When Mg-Hf co-doped wurtzite AlN with 25% Mg and 25% Hf on the cation sites (stress-free, one quasi-random Al24Mg12Hf12N48 cell) is calculated with HSE06 on r2SCAN+rVV10 geometries (remark: this method missed its lab check), the theoretical E_gap (counting any defect levels) is 3.08 eV. When rutile TiO2 ((110) film strained 25% of the way to the lattice of MoO2, space group Imma) is calculated with DD-PBE0 on r2SCAN+rVV10 geometries (remark: not checked against measurements), the theoretical E_gap is 3.09 eV. We ran HSE06 on r2SCAN+rVV10 geometries on the perovskite polymorph of LaScO3 ((001) film at +2% biaxial strain, space group P21/m) (remark: not checked against measurements) and found that its theoretical E_gap is 5.82 eV. We ran LDA on monoclinic (P21/c) ZrO2 with Si on 12.5% of the cation sites (stress-free, one quasi-random Zr28Si4O64 cell) (remark: not checked against measurements; the monoclinic phase is strongly distorted; a more distorted form of the stress-free monoclinic phase is lower) and found that its theoretical E_gap (counting any defect levels) is 3.58 eV. We ran r²SCAN on the polar Pca2₁ phase of ZrO2 with 6.25 cat.% Si (clamped to the polar phase's (001) plane at -2% biaxial strain, in its own lowest orientation, one quasi-random Zr30Si2O64 cell) (remark: not checked against measurements) and found that its theoretical E_gap (counting any defect levels) is 4.32 eV. We ran HSE06 on r2SCAN+rVV10 geometries on the 8-formula-unit perovskite SrHfO3 cell containing 1 Ga in place of Hf and 1 H on interstitial sites (lowest arrangement found, stress-free, space group P1) (remark: not checked against measurements) and found that its theoretical E_gap is 5.82 eV. We ran HSE06 on r2SCAN+rVV10 geometries on HfO2 with the monoclinic P21/c structure and 6.25% cationic substitution by Ti (clamped to the polar phase's (111) plane at -1% biaxial strain, in its own lowest orientation, one quasi-random Hf30Ti2O64 cell) (remark: not checked against measurements; the monoclinic phase is strongly distorted) and found that its theoretical E_gap (counting any defect levels) is 4.96 eV. We ran HSE06 on r2SCAN+rVV10 geometries on Al0.67Sc0.33N in the flat-layer P6_3/mmc-type hexagonal structure (planarity imposed), 8.33% of cation sites occupied by B (clamped to the wurtzite phase's (0001) plane at +3% biaxial strain, one quasi-random Al28Sc16B4N48 cell) (remark: this method missed its lab check) and found that its theoretical E_gap (counting any defect levels) is 2.84 eV.